rev-vdW-DF2//r²SCAN+rVV10 predicts that the etch step (*N)3Si(OH) + H2O(g) → (*N)2Si(OH)2 + *NH (H2O breaking the Si-N back bond, with a neighbouring group of the surface as the proton's relay) on amorphous Si3N4 slab bearing 4.3 NH2 and 4.3 NH per square nanometer of surface (1.16 nm² slab cell, reaction at the Si with starting bonds of 1.65 Å to O and 1.73, 1.78 and 1.79 Å to N, of which the 1.73 Å one is cleaved) (remark: not checked against measurements; one patch of a glass that a learned potential made; one site of one small amorphous model; the surface is metastable, as it has a lower form) has an adsorption energy before reaction (negative if bound) of -0.81 eV and a reaction energy (from the separated reactants to the product, at the best site found) of -1.52 eV.

HSE06 on r²SCAN geometries gives an O atom (bonded to 1 In and 2 Ga; 2.54 Å from the defect) at an O vacancy with one H 3.3 Å away (charge -1; as H on metal; the missing O was bonded to 1 In and 2 Ga; the metals nearest to the vacant site are In at 1.5 Å, Ga at 1.7 Å, Ga at 2.7 Å, Ga at 3.5 Å and In at 3.7 Å) in In-Ga-O in the amorphous phase (In:Ga at. ratio 1:1) (remark: such values missed their lab check; a learned potential made the glass; metals trap two of the electrons, and in HSE06 such forms are almost never as stable as charge +1) a quadrupole coupling C_Q of ¹⁷O of 5.70 MHz.

ωB97M-V without VV10//ωB97X-D3(BJ) gives gaseous Mg(OiPr)2 (name: diisopropoxomagnesium) (remark: not checked against measurements) a mean static electronic polarizability of 15.8 Å³.

DFT (r2SCAN) gives Sn on Ga's site near the interface of amorphous Al2O3 on amorphous InGa3Zn2O8 (4.3 Å into the amorphous InGa3Zn2O8 from interface 1, at a site bonded to 4 O, Fermi level at the VBM of amorphous InGa3Zn2O8, against grey Sn and α-Ga) (remark: one site in one model; includes a wider rearrangement of the stack; not converged with the cell's size; not checked against measurements) a formation energy (charge +1) of -1.64 eV.

DD-RSH-CAM predicts that the point defect Fe_i in quartz-type GeO2 (remark: a lower state may be missing; this method missed its lab check) has a lowest stable charge of -2 e.

HSE06 ΔSCF on r²SCAN+rVV10 geometries gives a C atom (in C2F3O2; bonded to 3 F and C) of reacted CF3COOH (split into C2F3O2 (on Zr) and H (on O)) on bare, unpassivated (-111) surface of the monoclinic polymorph of ZrO2 (coverage 0.75 × 10¹⁴ cm⁻²) (remark: not checked against measurements; other products may be lower) a core-level C 1s binding-energy shift (relative to C bonded to 3 F and C in gaseous CF3COOH) of -1.76 eV.

ωB97M-V//ωB97X-D3(BJ) gives the vapor-phase ligand metathesis of GeCl4 with In(CH3)3 giving GeCl3CH3 and In(CH3)2Cl a Eckart tunneling factor at the highest transition state (100 °C) of 1, a Eckart tunneling factor at the highest transition state (200 °C) of 1, a Eckart tunneling factor at the highest transition state (300 °C) of 1 and a Eckart tunneling factor at the highest transition state (400 °C) of 1.

DFT-PBEsol gives B at the coincidence boundary between Ir (111) and hexagonal wurtzite AlN (000-1) terminated by N (solute coverage 1 atom per 0.77 nm², 4:3 coincidence cell, 30° rotation, AlN strained 1% and 1%) (remark: the same calculation in r2SCAN missed its lab check; an idealized interface, with no sites tried inside the AlN; the fracture surfaces are metastable) a Rice-Wang change in the work of separation per solute atom (negative if embrittling) (solute on the Ir fracture surface) of -0.60 eV.

r²SCAN+rVV10 predicts that a top Hf atom (originally bonded to 6 F) carrying 2 NMe2 (the surface has 2 F fewer) on HfOF2 (amorphous) (1.39 nm² surface cell) (remark: one site of one small amorphous model) has a Bader charge of the Hf atom of 2.73 e, a total Bader charge of the ligands of -1.07 e, an outward displacement of the Hf atom of -0.09 Å, a length of the Hf atom's shortest bond to the surface of 2.04 Å and a number of the Hf atom's remaining bonds to the surface of 4.

DFT-PBEsol predicts that the Fe_Al–V_Al center in theta-Al2O3 (in the energetically most favorable arrangement on its migration route) (remark: a rival form or path lies close; the supercell may bias an open shell's anisotropy; not checked against measurements) has a lowest principal value of the elastic dipole (positive if it expands the crystal) (charge -3, Fermi level at the valence band top) of -5.0 eV, a middle principal value of the elastic dipole (positive if it expands the crystal) (charge -3, Fermi level at the valence band top) of 10.4 eV and a highest principal value of the elastic dipole (positive if it expands the crystal) (charge -3, Fermi level at the valence band top) of 14.5 eV.

harmonic transition-state theory on r²SCAN+rVV10//rev-vdW-DF2 gives the reaction HfH(NH2)Cl* → HfHCl* + NH2* on Hf/N-terminated HfN(100) (remark: the same calculation in rev-vdW-DF2 missed its lab check on barriers) a log10 of the forward rate constant in s⁻¹ (200 °C) of -0.4, a log10 of the forward rate constant in s⁻¹ (300 °C) of 1.9, a log10 of the forward rate constant in s⁻¹ (400 °C) of 3.6 and a log10 of the backward rate constant in s⁻¹ (300 °C, per site at unit coverages) of 9.1.

r²SCAN+rVV10 with HSE06 band edges + a hydrogenic model with r²SCAN's band mass gives the point defect K_i in zinc blende GaSb (dopant-favourable growth limit, μ_K − μ_K(elemental) = -1.03 eV) (remark: an unsure finite-size correction; a lower state may be missing; not checked against measurements) a formation energy with Fermi level at valence band top (charge 0) of 2.62 eV.